DFT results

At the HSE06 level, a neutral missing germanium atom (VGe) (site 6 of 7) in Ge₁₁Si (space group R3) (simulation box of 48 atoms) shows a computed gap between the highest occupied and lowest unoccupied levels of 0.000 eV. At the LDA level, AgGaTe2 (space group I-42d) shows a computed gap between the highest occupied and lowest unoccupied levels of 0.135 eV. At the HSE06 level, a magnesium substitutional on antimony (MgSb) (6-fold site) in Sb₄Te₃ (space group R3̄m) (site fraction 1/16) shows a computed gap between the highest occupied and lowest unoccupied levels of 0.000 eV. At the r2SCAN level, a cadmium substitutional on vanadium (Cd_V) in TaVO₅ (space group Pnma) (site fraction 1/4) shows a computed gap between the highest occupied and lowest unoccupied levels of 0.581 eV. At the AM05 level, Br substituting for Te in HgZn3Se3Te (space group P3m1) (1 in 4) shows a computed gap between the highest occupied and lowest unoccupied levels of 0.000 eV. According to DD-r2SCANH, a neutral native barium interstitial (Baᵢ) in Ba₂CdSe₂F₂ (space group P4̄m2) (simulation box of 28 atoms) has a computed gap between the highest occupied and lowest unoccupied levels of 2.198 eV. At the HSE06 level, Hg₂ZnSTe₂ (space group Cm) (remark: doubtful: the k-points may have missed a band edge, or a crossing of bands) shows a computed gap between the highest occupied and lowest unoccupied levels of 0.091 eV. At the PBEsol level, a neutral Ag vacancy in AgCd2GaSe4 (space group Cm) (32-atom cell) shows a computed gap between the highest occupied and lowest unoccupied levels of 0.000 eV. According to r2SCAN, a magnesium substitutional on iron (MgFe) in Rb₃FeO₃ (space group C2/m) (site fraction 1/6) has a computed gap between the highest occupied and lowest unoccupied levels of 0.296 eV. At the HSE06 level, a neutral missing oxygen atom (VO) (next to 1 Ru) in Sr₄RuGaO₈ (space group Cmmm) (simulation box of 28 atoms) (remark: not the ground state) shows a computed gap between the highest occupied and lowest unoccupied levels of 1.088 eV, a net spin magnetization integrated over the cell of 6 Bohr magnetons and a maximum site-projected spin moment of 2.092 Bohr magnetons. At the GW (G0W0 from r2SCAN) level, a neutral missing selenium atom (VSe) (site 3 of 6) in ordered WSe₁.₅Te₀.₅ (space group P3m1) (simulation box of 36 atoms) shows a computed gap between the highest occupied and lowest unoccupied levels of 0.400 eV. At the HSE06 level, C substituting for N (site 2 of 4) in Sc6AlN7 (space group I4/mmm) (7.14% C) shows a computed gap between the highest occupied and lowest unoccupied levels of 0.000 eV. At the r2SCAN+rVV10 level, a neutral missing barium atom (VBa) in BaLa₂FeS₅ (space group I4/mcm) (simulation box of 36 atoms) shows a computed gap between the highest occupied and lowest unoccupied levels of 0.000 eV. According to HSE06, TiS (space group I4₁md) has a computed gap between the highest occupied and lowest unoccupied levels of 0.197 eV and a computed maximum gap around the Fermi energy of 0.208 eV. According to HSE06, an iodine substitutional on tellurium (ITe) in Ag₂ZnSiTe₄ (space group I4̄) (site fraction 1/20) has a computed gap between the highest occupied and lowest unoccupied levels of 0.764 eV, a net spin magnetization integrated over the cell of 1 Bohr magnetons and a maximum site-projected spin moment of 0.202 Bohr magnetons. According to rVV10, a phosphorus substitutional on sulfur (PS) (site 2 of 2) in In₅GaSe₄S₂ (space group P3m1) (site fraction 1/6) has a computed gap between the highest occupied and lowest unoccupied levels of 0.000 eV. According to HSE06, a gallium substitutional on mercury (GaHg) in ordered Mg₀.₂₅Cd₀.₅Hg₀.₂₅Te (space group I4̄2m) (site fraction 1/4) has a computed gap between the highest occupied and lowest unoccupied levels of 0.000 eV. According to PBE0, a neutral Ge vacancy in CuCrGeS4 (space group C2/m) (28-atom cell) has a computed gap between the highest occupied and lowest unoccupied levels of 0.000 eV. According to HSE06, a neutral native indium interstitial (Inᵢ) in ordered In₀.₈Al₀.₂Sb (space group I4̄) (simulation box of 40 atoms) has a computed gap between the highest occupied and lowest unoccupied levels of 0.000 eV. At the mBEEF level, a neutral missing antimony atom (VSb) (site 2 of 7) in InGa₆Sb₇ (space group P1) (simulation box of 28 atoms) shows a computed gap between the highest occupied and lowest unoccupied levels of 0.000 eV. According to HISS+SOC, a selenium substitutional on sulfur (SeS) (site 3 of 4) in a sheet of WReS₄ (site fraction 1/24) has a computed gap between the highest occupied and lowest unoccupied levels of 0.768 eV. According to PBEsol, a chlorine substitutional on oxygen (ClO) in Ba₂RuInO₆ (space group Fm3̄m) (site fraction 1/18) (remark: not the ground state) has a computed gap between the highest occupied and lowest unoccupied levels of 0.000 eV. According to HSE06, a neutral missing indium atom (VIn) (site 2 of 3) in In₃Ga₄AsSb₆ (space group P1) (simulation box of 28 atoms) has a computed gap between the highest occupied and lowest unoccupied levels of 0.000 eV. According to DD-r2SCANH, Be substituting for O in tetragonal BaO2 (space group I4/mmm) (1 in 32) has a computed gap between the highest occupied and lowest unoccupied levels of 3.049 eV. At the rVV10 level, neutral antisite molybdenum on the tellurium sublattice (MoTe) in ordered W₀.₇₅Mo₀.₂₅Se₁.₅Te₀.₅ (space group Imm2) (simulation box of 24 atoms) shows a computed gap between the highest occupied and lowest unoccupied levels of 0.000 eV. According to r2SCAN, Ti substituting for Nb (site 3 of 5) in Nb2AsP (space group C2) (1 in 16) (remark: doubtful) has a computed gap between the highest occupied and lowest unoccupied levels of 0.000 eV. At the PBEsol level, an antimony substitutional on sulfur (SbS) (site 2 of 2) in ordered CdS₀.₇₅Te₀.₂₅ (space group P4̄m2) (site fraction 1/12) shows a computed gap between the highest occupied and lowest unoccupied levels of 0.000 eV. According to AM05, a neutral As vacancy (next to 2 Al and 2 Ga) in Ga5AlN4As2 (space group Cm) (36-atom cell) has a computed gap between the highest occupied and lowest unoccupied levels of 0.000 eV. According to r2SCAN+D3(BJ)-ATM, In₂GaSb₃ (space group P3m1) has a computed gap between the highest occupied and lowest unoccupied levels of 0.000 eV. According to sX-LDA, a neutral missing lithium atom (VLi) (12-fold site) in Li₁₀N₃Br (space group P6̄m2) (simulation box of 28 atoms) has a computed gap between the highest occupied and lowest unoccupied levels of 0.239 eV, a net spin magnetization integrated over the cell of 1 Bohr magnetons and a maximum site-projected spin moment of 0.508 Bohr magnetons. At the HSE06 level, a lead substitutional on tin (PbSn) in MgAg₂SnSe₄ (space group I4̄) (site fraction 1/4) shows a computed gap between the highest occupied and lowest unoccupied levels of 0.928 eV. At the LDA level, Ge substituting for As (site 3 of 3) in In8P4As3Sb (space group P3m1) (1 in 9) shows a computed gap between the highest occupied and lowest unoccupied levels of 0.000 eV.